Relaxed structures from a DFT study of a Si vacancy near the interface of SiO2 on the polar faces of 4H-SiC (model 3)

They can include metastable forms and reference structures, such as a clean host or a free molecule. Learned potentials proposed many of the starting structures, and made any amorphous part.

A periodic cell (C182H16O124Si237, charge -1, net moment 3 μB), relaxed in HSE06:
559
Lattice="10.6704 11.089 0 -11.524 11.089 0 -0.2774 0.1456 26.3739" pbc="T T T"
C 4.112 4.494 0.615
C 3.269 7.483 0.594
C 3.687 15.585 0.612
C 2.842 18.576 0.594
C -0.973 3.013 0.742
C -5.594 9.647 0.688
C 5.504 9.645 0.689
C -3.496 11.88 0.68
C 7.601 11.878 0.683
C -6.5 12.616 0.712
C 4.597 12.615 0.71
C -1.4 14.103 0.74
C -4.396 14.854 0.687
C 6.703 14.855 0.685
C 0.033 0.054 0.759
C 1.952 2.183 0.759
C 1.148 5.221 0.755
C -1.806 5.969 0.801
C -4.79 6.711 0.769
C 6.306 6.709 0.771
C 0.329 8.173 0.802
C -2.589 8.98 0.823
C 8.508 8.98 0.824
C -8.691 10.413 0.839
C 2.407 10.412 0.839
C -0.394 11.144 0.757
C 1.525 13.273 0.756
C 0.722 16.311 0.755
C -2.233 17.058 0.8
C -0.098 19.262 0.801
Si 3.281 13.841 1.247
Si -2.253 4.244 1.332
Si 2.859 5.74 1.276
Si -6.091 7.943 1.31
Si 5.006 7.94 1.312
Si -6.916 10.887 1.293
Si 4.181 10.885 1.292
Si -1.757 12.356 1.289
Si 9.34 12.354 1.289
Si -4.793 13.118 1.323
Si 6.305 13.117 1.32
Si -7.816 13.84 1.252
Si 0.294 14.588 1.35
Si -2.682 15.333 1.334
Si -5.683 16.071 1.317
Si 5.415 16.072 1.312
Si 2.432 16.831 1.275
Si 0.722 3.498 1.351
Si -0.11 6.457 1.379
Si -3.073 7.206 1.358
Si 2.025 8.659 1.382
Si -0.872 9.447 1.418
Si -3.925 10.184 1.376
Si 7.171 10.182 1.378
Si -0.538 17.546 1.379
Si -3.501 18.293 1.36
Si 1.597 19.75 1.383
Si -1.3 20.535 1.419
Si -9.903 11.634 1.633
Si 1.194 11.635 1.631
C 0.743 3.499 3.239
C -2.247 4.237 3.222
C 2.88 5.731 3.182
C -3.085 7.216 3.238
C -6.093 7.942 3.203
C 5.004 7.942 3.203
C -3.934 10.162 3.243
C 7.162 10.162 3.246
C -6.934 10.888 3.202
C 4.164 10.888 3.203
C -1.799 12.366 3.207
C 9.299 12.365 3.207
C -4.801 13.111 3.205
C 6.296 13.111 3.205
C -7.806 13.85 3.173
C 3.291 13.851 3.17
C 0.316 14.587 3.236
C -2.675 15.326 3.222
C -5.671 16.069 3.2
C 5.427 16.069 3.198
C 2.453 16.82 3.182
C -3.512 18.304 3.239
C -0.102 6.46 3.259
C 2.036 8.666 3.265
C -0.924 9.427 3.291
C -0.529 17.549 3.257
C 1.609 19.755 3.266
C -1.351 20.515 3.291
C -9.914 11.632 3.42
C 1.183 11.632 3.418
Si 2.456 4.002 3.836
Si -3.526 5.475 3.842
Si 4.579 6.215 3.839
Si -3.09 13.6 3.849
Si 8.009 13.598 3.842
Si -6.091 14.345 3.831
Si 5.005 14.345 3.824
Si 2.026 15.091 3.834
Si -3.953 16.562 3.85
Si 4.151 17.306 3.836
Si 0.307 1.793 3.914
Si -0.536 4.737 3.867
Si 1.607 6.944 3.877
Si -1.375 7.697 3.886
Si -4.379 8.434 3.854
Si 6.718 8.43 3.857
Si -7.359 9.17 3.867
Si 3.739 9.168 3.868
Si -2.222 10.654 3.88
Si 8.875 10.652 3.88
Si -5.227 11.387 3.853
Si 5.87 11.386 3.852
Si -8.182 12.138 3.894
Si 2.913 12.138 3.891
Si -0.121 12.883 3.915
Si -0.965 15.825 3.869
Si 1.178 18.033 3.877
Si -1.803 18.784 3.888
Si 0.764 9.886 3.952
Si 0.337 20.974 3.953
C 2.46 4.001 5.735
C -3.523 5.475 5.734
C 4.583 6.217 5.725
C -4.379 8.428 5.743
C 6.718 8.427 5.745
C -5.226 11.381 5.735
C 5.872 11.383 5.742
C -3.091 13.601 5.739
C 8.008 13.601 5.737
C -6.084 14.345 5.723
C 5.013 14.345 5.72
C 2.033 15.09 5.734
C -3.95 16.563 5.738
C 4.157 17.306 5.729
C 0.318 1.788 5.789
C -0.528 4.74 5.757
C 1.609 6.951 5.765
C -1.38 7.696 5.772
C -7.361 9.174 5.757
C 3.738 9.174 5.758
C 0.759 9.901 5.821
C -2.231 10.648 5.767
C 8.866 10.647 5.767
C -8.197 12.135 5.775
C 2.9 12.135 5.773
C -0.109 12.877 5.789
C -0.956 15.828 5.753
C 1.181 18.04 5.765
C -1.807 18.784 5.773
C 0.332 20.99 5.821
Si 6.295 13.111 6.35
Si 5.436 16.073 6.349
Si 0.758 3.515 6.388
Si -2.235 4.243 6.357
Si 2.889 5.721 6.381
Si -0.097 6.466 6.39
Si -3.092 7.201 6.368
Si -6.086 7.937 6.372
Si 5.012 7.932 6.377
Si 2.04 8.668 6.412
Si -0.957 9.416 6.415
Si 7.154 10.146 6.373
Si -3.945 10.151 6.375
Si -6.924 10.896 6.388
Si 4.169 10.893 6.385
Si -9.913 11.642 6.408
Si 1.181 11.643 6.407
Si -1.816 12.377 6.39
Si 9.285 12.372 6.385
Si -4.8 13.123 6.369
Si -7.78 13.864 6.375
Si 3.312 13.864 6.37
Si 0.325 14.605 6.391
Si -2.679 15.327 6.383
Si -5.652 16.063 6.371
Si 2.457 16.81 6.376
Si -0.527 17.55 6.395
Si -3.519 18.284 6.374
Si 1.613 19.757 6.413
Si -1.383 20.502 6.416
C -2.226 4.246 8.236
C -3.084 7.197 8.248
C -4.843 12.954 8.196
C 6.295 13.108 8.23
C -7.799 13.859 8.249
C 3.312 13.862 8.248
C -2.509 15.378 8.21
C 5.435 16.074 8.233
C -5.775 16.179 8.202
C 0.758 3.513 8.273
C 2.867 5.724 8.267
C -0.095 6.475 8.277
C -6.089 7.932 8.258
C 5.009 7.946 8.261
C 2.036 8.674 8.298
C -0.95 9.417 8.302
C -3.933 10.125 8.258
C 7.157 10.143 8.257
C -6.947 10.883 8.265
C 4.162 10.896 8.263
C -9.922 11.642 8.298
C 1.181 11.641 8.298
C -1.802 12.363 8.258
C 9.289 12.369 8.258
C 0.348 14.595 8.276
C 2.456 16.813 8.264
C -0.51 17.576 8.28
C -3.508 18.298 8.25
C 1.608 19.764 8.298
C -1.379 20.511 8.303
Si -3.942 3.753 8.83
Si 2.041 2.282 8.916
Si -0.951 3.002 8.871
Si 4.154 4.481 8.89
Si 1.176 5.24 8.91
Si -1.799 5.977 8.877
Si -4.79 6.713 8.862
Si 3.31 7.434 8.918
Si 0.331 8.195 8.943
Si -2.652 8.909 8.917
Si -5.651 9.661 8.879
Si 5.444 9.661 8.882
Si -8.641 10.399 8.915
Si 2.459 10.401 8.914
Si -0.535 11.146 8.928
Si 10.562 11.146 8.929
Si -3.51 11.874 8.863
Si 7.582 11.87 8.858
Si -6.523 12.632 8.873
Si 4.578 12.627 8.868
Si 1.619 13.371 8.917
Si -1.384 14.087 8.878
Si 3.724 15.578 8.883
Si 0.749 16.327 8.908
Si -2.231 17.068 8.884
Si -5.207 17.796 8.87
Si 2.879 18.527 8.919
Si -0.095 19.286 8.944
Si -3.081 20.003 8.918
C -0.949 2.992 10.748
C -3.935 3.755 10.692
C -4.779 6.715 10.738
C -3.513 11.848 10.726
C 7.577 11.859 10.728
C -6.539 12.62 10.748
C 4.568 12.625 10.75
C -1.364 14.075 10.749
C -5.204 17.817 10.739
C -0.115 0.067 10.838
C 4.135 4.489 10.775
C 1.173 5.243 10.808
C -1.779 5.983 10.759
C 3.299 7.433 10.828
C -2.639 8.9 10.829
C -5.654 9.65 10.763
C 5.443 9.654 10.765
C -8.644 10.406 10.807
C 2.457 10.406 10.808
C -0.538 11.153 10.837
C -9.481 13.378 10.823
C 1.623 13.377 10.824
C -4.357 14.847 10.752
C 3.718 15.579 10.775
C 0.75 16.332 10.808
C -2.199 17.084 10.761
C 2.872 18.523 10.827
C -3.067 19.997 10.829
C 0.338 8.21 10.861
C -0.088 19.303 10.862
Si -4.797 13.123 11.221
Si -5.641 16.069 11.249
Si -2.216 4.247 11.299
Si -5.224 4.987 11.294
Si 6.295 13.111 11.271
Si -2.65 15.335 11.257
Si 0.739 3.518 11.403
Si -3.074 7.158 11.427
Si -6.074 7.921 11.38
Si 5.026 7.919 11.379
Si -3.94 10.14 11.374
Si 7.155 10.139 11.377
Si -6.926 10.896 11.38
Si 4.173 10.893 11.384
Si 1.18 11.65 11.431
Si -9.917 11.651 11.431
Si -1.858 12.384 11.416
Si 9.239 12.383 11.419
Si 0.312 14.605 11.402
Si -3.5 18.246 11.425
Si 2.873 5.701 11.466
Si -0.086 6.48 11.456
Si -9.048 8.7 11.486
Si 2.052 8.697 11.486
Si -0.947 9.439 11.507
Si -7.761 13.87 11.458
Si 3.335 13.87 11.461
Si 2.443 16.793 11.467
Si -0.515 17.57 11.454
Si -1.375 20.528 11.508
C -2.187 4.26 13.121
C -5.24 4.993 13.108
C -4.807 13.088 13.051
C 6.29 13.09 13.08
C -2.608 15.351 13.1
C -5.67 16.085 13.084
C -3.955 10.112 13.249
C 0.709 3.526 13.283
C -6.067 7.885 13.253
C 5.029 7.887 13.253
C 7.142 10.114 13.252
C -6.905 10.887 13.265
C 4.192 10.889 13.268
C -9.917 11.685 13.314
C 1.181 11.685 13.314
C -1.912 12.396 13.341
C 9.183 12.397 13.345
C 0.286 14.615 13.283
C -3.495 18.2 13.349
C 2.864 5.683 13.427
C -0.061 6.495 13.375
C -3.069 7.109 13.351
C -9.013 8.729 13.423
C 2.083 8.729 13.423
C -7.727 13.876 13.437
C 3.371 13.877 13.442
C 2.439 16.772 13.428
C -0.485 17.585 13.374
C -0.941 9.467 13.468
C -1.368 20.556 13.469
Si -5.195 11.434 13.745
Si 0.24 1.803 13.828
Si -2.815 2.661 13.842
Si 4.638 6.139 13.839
Si -4.354 8.357 13.825
Si 6.743 8.353 13.825
Si 5.9 11.427 13.76
Si -0.189 12.893 13.827
Si -3.245 13.754 13.817
Si -5.868 14.397 13.846
Si -3.988 16.353 13.839
Si 4.207 17.234 13.848
Si -0.582 4.768 13.876
Si -3.56 5.27 13.861
Si -7.238 9.168 13.949
Si -8.159 12.12 13.905
Si 2.935 12.119 13.907
Si 5.224 14.396 13.871
Si -1.013 15.856 13.869
Si 2.393 3.92 14.025
Si 1.652 7.003 14.026
Si -1.383 7.69 14.001
Si 3.86 9.165 13.951
Si -2.319 10.67 13.981
Si 8.779 10.666 13.984
Si 1.962 15.009 14.027
Si 1.223 18.093 14.026
Si -1.81 18.777 14
Si -10.289 10.001 14.056
Si 0.808 10.001 14.056
C -3.934 3.736 15.084
C -4.361 14.823 15.063
O 0.09 1.876 15.441
O -5.069 11.655 15.364
O 6.03 11.652 15.376
O -0.333 12.963 15.44
O -0.884 4.844 15.51
O -6.241 5.94 15.461
O 4.857 5.938 15.455
H -1.403 7.659 15.483
O -4.384 8.252 15.451
O 6.714 8.256 15.451
O -8.102 11.938 15.529
O 2.995 11.939 15.531
O -1.309 15.933 15.506
H -1.828 18.749 15.482
O -6.862 9.142 15.581
O 4.235 9.143 15.584
O -2.637 10.683 15.617
O 8.462 10.681 15.62
O 2.049 3.643 15.659
O 1.765 7.204 15.666
O -10.084 10.254 15.704
O 1.014 10.255 15.703
O 1.625 14.732 15.662
O 1.343 18.293 15.666
H -4.358 14.816 16.148
H -3.93 3.73 16.168
Si -3.987 11.107 16.427
Si 7.114 11.099 16.436
Si 1.014 2.657 16.501
Si -5.539 8.745 16.469
Si 5.559 8.741 16.471
Si 0.587 13.747 16.501
Si -9.128 11.267 16.579
Si 1.967 11.268 16.581
Si 4.717 6.045 17.047
Si -0.576 4.893 17.092
Si -1.004 15.982 17.088
Si 4.288 17.14 17.054
Si 1.867 6.765 17.218
Si 1.439 17.855 17.218
O 6.304 9.946 17.259
O -4.794 9.953 17.253
O -9.821 12.547 17.32
O 1.276 12.548 17.322
O 0.007 3.438 17.497
O 0.598 5.877 17.501
O 3.184 5.888 17.474
O -5.871 7.532 17.486
O 5.227 7.526 17.484
O -3.617 12.285 17.45
O 7.489 12.276 17.459
O -0.42 14.529 17.496
O 0.169 16.967 17.499
O 2.756 16.979 17.479
O -8.382 10.546 17.805
O 2.713 10.546 17.807
O -6.018 15.943 17.78
O 5.079 15.949 17.784
O -1.761 5.499 18.023
O -2.186 16.588 18.024
O 1.832 7.854 18.414
O 1.404 18.946 18.413
Si -3.918 12.747 18.943
Si 7.181 12.748 18.948
O -4.481 14.259 18.995
O 6.612 14.258 18.986
Si -5.789 15.189 19.186
Si 5.306 15.188 19.186
Si -1.464 6.278 19.441
O -0.576 7.651 19.43
Si -8.51 10.539 19.416
Si 2.583 10.54 19.417
Si -1.891 17.368 19.44
O -1.003 18.741 19.429
O -7.045 14.267 19.625
O 4.05 14.265 19.622
Si 0.923 8.221 19.716
O -4.993 11.77 19.674
O 6.108 11.77 19.679
Si 0.496 19.312 19.715
O -9.929 9.833 19.834
O 1.165 9.831 19.834
O -2.525 12.67 19.766
O 8.571 12.686 19.776
O -7.259 9.624 19.911
O 3.836 9.628 19.913
O -2.914 6.697 19.996
O -3.342 17.793 19.989
O -8.452 12.034 20.057
O 2.639 12.035 20.058
O -5.093 5.215 20.319
O -5.52 16.31 20.315
O -0.687 5.184 20.365
O -1.118 16.279 20.372
O -5.218 7.864 20.51
O 5.879 7.872 20.503
Si -4.315 6.553 20.774
Si -7.669 13.274 20.753
Si 3.424 13.275 20.752
Si -4.742 17.649 20.768
Si -6.315 8.938 21.029
Si 4.781 8.94 21.029
O 1.374 7.63 21.167
O 0.946 18.721 21.167
Si -5.239 11.692 21.284
Si 5.856 11.693 21.288
Si -2.461 12.754 21.372
Si 8.629 12.771 21.382
O -5.504 10.162 21.733
O 5.59 10.163 21.737
O -6.491 12.631 21.661
O 4.602 12.632 21.66
O -8.589 14.147 21.748
O 2.507 14.152 21.745
O -1.662 3.175 21.813
Si -0.735 4.489 21.819
O -2.069 14.243 21.8
Si -1.163 15.57 21.82
O -7.278 8.142 22.041
O 3.821 8.137 22.039
O -1.407 11.714 22.003
O 9.689 11.737 22.012
O -3.917 12.327 21.964
O 7.176 12.333 21.97
O 2.8 5.705 22.095
O 2.374 16.799 22.096
O -3.976 6.368 22.35
Si 2.48 7.282 22.298
O -4.402 17.472 22.344
Si 2.052 18.376 22.299
O 0.706 4.143 22.428
O 0.281 15.239 22.431
Si 2.305 4.258 22.621
Si 1.88 15.351 22.62
O -1.452 5.536 22.796
O -1.896 16.594 22.807
O -2.328 9.614 23.279
O 8.755 9.637 23.281
Si -2.847 5.98 23.428
Si -3.281 17.079 23.427
Si -1.595 11.048 23.456
Si 9.498 11.065 23.461
O 2.034 7.599 23.859
O 1.603 18.696 23.859
O -11.227 11.05 24.129
O -0.128 11.047 24.127
O 2.704 4.189 24.203
O 2.286 15.28 24.202
O -2.449 7.261 24.306
O -2.85 18.364 24.284
Si -3.03 8.732 24.439
Si -3.453 19.825 24.436
O -3.343 4.898 24.489
O -4.636 8.641 24.536
O 6.466 8.621 24.542
O -2.512 11.898 24.466
O 8.589 11.92 24.474
O -3.809 16.029 24.504
O -6.265 15.185 24.63
O 4.846 15.219 24.623
O -7.127 9.108 24.698
O 3.975 9.096 24.697
O -5.152 11.118 24.688
O 5.958 11.097 24.685
O -4.357 13.531 24.675
O 6.698 13.512 24.68
O 4.077 6.391 24.77
O 3.645 17.492 24.77
Si 3.908 4.81 25.122
Si -7.925 7.733 25.061
Si 3.177 7.722 25.061
Si 3.485 15.91 25.119
Si -5.711 9.683 25.21
Si 5.392 9.668 25.212
Si -3.937 12.086 25.205
Si 7.157 12.079 25.208
Si -4.779 14.966 25.212
Si 6.323 14.962 25.208
Si -10.706 11.489 25.583
Si 0.392 11.488 25.581
O 1.362 1.969 25.733
O 0.935 13.057 25.73
O -2.541 9.405 25.812
O 8.553 9.409 25.813
O -9.359 10.555 25.806
O 1.74 10.556 25.805
H -1.215 3.181 26.018
H 0.815 5.358 26.032
H -5.049 6.859 26.049
H -6.772 12.746 25.988
H 4.327 12.744 25.986
H -1.643 14.271 26.017
H 0.389 16.448 26.031
H -2.052 6.133 26.086
H 6.049 6.855 26.051
H 0.05 8.33 26.079
H -2.481 17.222 26.085
H -0.377 19.421 26.079
